Calculated properties

| Compound | Symmetry | Case | Theory | Result |
|---|---|---|---|---|
| Ti₄Nb₃ (1 1 0) | I4/mmm, #139 | slab thickness = 11.5 Å | DFT-r2SCAN | work function Φ 4.52 eV |
| Ta₃Ni₂ (1 1 0) | I4/mmm, #139 | slab thickness = 8.9 Å | DFT-r2SCAN | average distance from each atom to its closest neighbor 2.553 Å; geometric slab thickness excluding atomic radii 6.690 Å; shortest interatomic contact 2.459 Å |